Simulation summary

PBEsol+D3(BJ) run on monoclinic Al₄S₃Se₃ (space group #10), uniaxial strain ∥ [100]: +0.75% (remark: doubtful) finished: hole mass (harmonic mean over directions) = 0.564 m_e